crystal & case & method & max. displacement of host atoms [Å] \\
\hline
Ti$_{2}$CSn MAX phase & neutral point defect Ti$_{\mathrm{i}}$, 32-atom cell & PBE & 0.345 \\